DFT results

| Compound | Symmetry | Case | Method | Remark | Result |
|---|---|---|---|---|---|
| splitting of adsorbed TaCl3 into adsorbed TaCl2 and one chlorine adatom on the nitrogen-terminated (10-11) plane of epsilon-phase TaN | - | - | rev-vdW-DF2 | this method puts whole depositions too far uphill | reaction energy (each species adsorbed separately) -0.51 eV |
| gaseous Cr(PF3)6 | - | - | PBE0-D3(BJ) | - | Cr-P distance (centre to ligand) 2.191 Å; intrinsic atomic orbital charge on the central Cr -0.45 e; Bader charge on the central Cr 0.54 e |
| clean Ge(001)-(2×1) | - | reaction SiH2Cl2(g) → SiHCl2* + H* (dissociative adsorption) at the two atoms of one dimer (bare Ge and bare Ge), 2.56 nm² surface cell | rev-vdW-DF2//r²SCAN+rVV10 | r2SCAN+rVV10 missed its lab check on barriers | activation barrier (from the adsorbed state) 0.61 eV; transition-state energy (relative to the separated reactants) 0.21 eV; reverse barrier 1.53 eV; overall barrier (largest rise from any state to a later one) 0.61 eV |
| zincblende Ge0.5Si0.5 | - | Sn substitutional on Si (Sn_Si) | r2SCAN meta-GGA | - | Bader charge of the Sn atom (defect charge 0) 0.34 e |
| gaseous GaMe2(SH) | - | name: dimethyl(sulfanyl)gallium | CCSD(T)//ωB97X-D3(BJ) | not checked against measurements | vertical ionization energy 9.62 eV; adiabatic ionization energy 9.03 eV; adiabatic electron affinity 0.21 eV; anion vertical detachment energy 1.15 eV |
| Cu | Fm-3m | Ru-P pair (Ru on Cu's site and P on Cu's site), 108-site supercell, 2.33 Å apart, on lattice sites 2.53 Å apart, sharing 4 host neighbours | r2SCAN meta-GGA | this method missed its lab check on indium's pairs in Cu and Ag | binding energy (positive if they attract) 0.374 eV |
| rutile TiO2 with 4 interstitial H and 1 Ti vacancy in 8 formula units | - | lowest arrangement found, stress-free, space group P1, the ideal rutile cell's axes a ≤ b | r²SCAN+rVV10 | this method missed its lab check; undoped rutile TiO2 comes out much too soft | soft-mode frequency along a 84 cm-1; soft-mode frequency along b 84 cm-1; soft-mode frequency along c 137 cm-1; soft-mode share of the ionic permittivity along a 0.24; soft-mode share of the ionic permittivity along b 0.42; soft-mode share of the ionic permittivity along c 0.15 |
| Mo(NtBu)2(NMe2)2 adsorbed on α-cristobalite SiO2(101) with 4.9 single silanols per nm² | - | coverage 0.61 per nm², intact | RPBE-D3//r²SCAN+rVV10 | the same calculation in r2SCAN+rVV10 missed its lab check | adsorption energy (negative if bound) -1.12 eV |
| PH3 adsorbed at the Si-terminated (011) face of MnP-structured RhSi, with axes b < a < c | - | - | r²SCAN+rVV10//rev-vdW-DF2 | the same calculation in rev-vdW-DF2 missed its lab check on binding energies | harmonic free energy of adsorption at 10 Pa (200 °C) -0.03 eV; harmonic free energy of adsorption at 10 Pa (300 °C) 0.21 eV; harmonic free energy of adsorption at 10 Pa (400 °C) 0.44 eV |
| diamond cubic Si | - | Cl at a substitutional site (Cl_Si), global-minimum configuration found for each charge state | HSE06 hybrid DFT | the spin is unsure | transition level above valence band (+1/0) 0.76 eV; pressure coefficient of the transition level's height above the valence band (+1/0) 9 meV/GPa; pressure coefficient of the transition level's depth below the conduction band (+1/0) -26 meV/GPa |
| amorphous InGaZnO4 (cooled at 3 K/ps) | - | O atom (bonded to 3 In and 1 Zn at 2.05 to 2.15 Å), defect-free, quenched sample 8 | LAK on r²SCAN geometries | such values missed their lab check; a learned potential made the glass | quadrupole coupling C_Q of ¹⁷O -2.58 MHz |
| substitutional I on one Si site 1.5 Å below the Si-terminated IrSi(011) surface | - | cell edges b₀ < a₀ < c₀ | RPBE on rescaled rev-vdW-DF2 geometries | the same calculation in rev-vdW-DF2 missed its lab check on pure metals; a whole plane shifted sideways, so it may depend on the slab's size; metastable, as the impurity lies over 1 eV lower away from the site | substitution energy (I taken from gaseous HI minus ½ H2, Si returned to solid Si) 4.09 eV |
| a free-standing (011) film of 8 cation layers cut from monoclinic (P21/c) Hf0.5Zr0.5O2 | - | Hf and Zr in alternate planes, with 4 H2O taken up on each face per 38 Å² cell | PBEsol on r²SCAN+rVV10 geometries | the same calculation in r2SCAN+rVV10 missed its lab check | surface energy (mean of both faces, relative to the crystal and free H2O at 0 K) -0.59 J/m2; energy change from the bare film (per H2O taken up, negative if favorable) -1.263 eV |
| indium gallium oxide (amorphous, 1 In per 1 Ga) | - | O atom (neighbours Ga at 1.83 Å (which has 3 O), In at 2.35 Å (7 O), In at 2.38 Å (7 O), In at 2.45 Å (6 O); 2.94 Å from the defect) at an O vacancy (charge +1; the missing O was bonded to 1 In and 2 Ga; nearest metals Ga at 1.7 Å, Ga at 1.8 Å, In at 2.5 Å, In at 3.5 Å and In at 3.8 Å) | LAK on r²SCAN geometries | not checked against measurements; a learned potential made the glass; this form is never the stable one in HSE06 | isotropic ¹⁷O hyperfine coupling -45.8 MHz; principal ¹⁷O hyperfine value (smallest in size) -24.7 MHz; principal ¹⁷O hyperfine value (middle in size) -24.9 MHz; principal ¹⁷O hyperfine value (largest in size) -87.9 MHz |
| bare Ru(0001) versus amorphous Ta2O5 with 4.7 OH per nm² | - | initial uptake of tricarbonyl(trimethylenemethane)ruthenium after the inhibitor trimethoxy(propyl)silane (100 Pa; a layer with a one-molecule gap in each cell wherever it stays), precursor at 10 Pa | transition-state theory on optB88-vdW//r²SCAN+rVV10 (no better than guessing on published processes) | r2SCAN+rVV10 missed its lab check on sticking probabilities; first steps on ideal surfaces, not a film's selectivity; one patch of a glass that a learned potential made; the limits are for a further step that takes 1 s or no time; the slab has a lower form; this approach missed its lab check on selectivity; uptake on Ru(0001) may be too high; uptake on Ta2O5 may be too high | lower limit of log10 of the uptake rate on Ru(0001) over that on Ta2O5 (250 °C) 7.4; upper limit of log10 of the uptake rate on Ru(0001) over that on Ta2O5 (250 °C) 8.5 |
| the gas-phase ion-pair formation e⁻ + In(vinyl)3 → In(vinyl)2⁺ + C2H3⁻ + e⁻ | - | - | ωB97M-V//ωB97X-D3(BJ) | not checked against measurements | thermochemical threshold energy at 0 K 8.36 eV |
| gas-phase dissociation SnCl(NMe2)⁻ → SnCl⁻ + NMe2 | - | - | ωB97M-V//ωB97X-D3(BJ) | not checked against measurements | dissociation energy at 0 K 2.30 eV |
| the gas-phase reaction ScCl2(NiPr2) → ScCl2 + NiPr2 | - | - | PBE0-D3(BJ) | - | Sc-N distance to the leaving ligand in the reactant 1.945 Å; total Wiberg-Mayer bond order to the leaving ligand 0.95; relaxed force constant of the bond that breaks 291 N/m; Bader charge on the leaving ligand in the reactant -0.51 e; electronic dissociation energy to unrelaxed fragments 400 kJ/mol |
| Cu substituting for Sc at the Σ11 (113)[1-10] symmetric tilt grain boundary in L12 Al3Sc | - | solute concentration per unit boundary area: 0.9 nm⁻² | PBEsol + Landauer transport | the same calculation in r2SCAN missed its lab check on pure metals' clean boundaries; may not be converged | specific resistance added to the clean boundary's -0.15 fΩ m²; specific resistance 1.57 fΩ m²; mean electron reflection probability 47.4 %; Landauer conductance per area 0.3024 ×10¹⁵ S/m² |
| gas-phase reaction HfCpMe3 → HfCpMe2 + Me | - | - | a collision-limit estimate on ωB97M-V//PBE0-D3(BJ) | not checked against measurements | log10 of an upper bound on the high-pressure rate constant in s⁻¹ (200 °C) -17.3; log10 of an upper bound on the high-pressure rate constant in s⁻¹ (300 °C) -11.0; log10 of an upper bound on the high-pressure rate constant in s⁻¹ (400 °C) -6.6 |
| yttrium aluminum garnet (Y3Al5O12) | - | Ru interstitial defect (Ru_i) | HSE06 hybrid DFT | a lower state may be missing; less sure for a partly filled d or f shell; the host's gap may be too narrow; this method missed its lab check | transition level above valence band (+1/0) 4.18 eV; transition level below conduction band (+1/0) 2.12 eV |
| amorphous In-Ga-Zn oxide (In:Ga:Zn = 3:1:2) | - | O atom (bonded to 3 In and 1 Zn; 2.92 Å from the defect) at an O vacancy holding two H (charge 0; as two H on metals; the missing O was bonded to 2 In and 1 Ga; nearest metals In at 1.8 Å, Ga at 2.1 Å, In at 2.4 Å, Ga at 3.1 Å and Zn at 3.4 Å) | r2SCAN meta-GGA | not checked against measurements; a learned potential made the glass; includes a lasting rearrangement of the glass; with the core hole its sign may differ | initial-state O 1s binding-energy shift (relative to its element's mean in the defect-free film) 0.29 eV; initial-state O 1s binding-energy shift (relative to the same atom without the defect) 0.20 eV |
| splitting of the germanium–hydrogen bond of Ge(SiH3)(OH)2–H (a cluster mimicking SiGe) by the OH⁻ anion in water | - | associative pathway, 3 additional explicit waters, etchant concentration 1 mol/L | ωB97M-V/C-PCM//B3LYP-D4 | this method missed its lab check; the change with temperature is unreliable; ωB97M-V's barriers for Ge and SiGe are far above those from measured etch rates | log10 of the Eyring rate per bond in s⁻¹ (80 °C, 1 mol/L of etchant) -0.3 |
| gaseous TaI2 | - | name: tantalum diiodide | PBE0-D3(BJ)//ωB97X-D3(BJ) | the doublet is spin-contaminated, so the true gap may differ much; a ground state's spin is unsure | electronic energy of the doublet relative to the quartet 0.30 eV |